Calculated properties

Within r²SCAN+U, Na2Fe3Cl8 in R-3 is found to have an electric field gradient Vzz at Na of -0.55 ×10²¹ V/m², a Na-site field-gradient asymmetry parameter of 0.00, a magnitude of CQ(Na) of 1.38 MHz, a highest nuclear quadrupole resonance frequency of sodium of 0.689 MHz, an electric field gradient Vzz at Fe of 18.7 ×10²¹ V/m² and a Fe-site field-gradient asymmetry parameter of 0.10.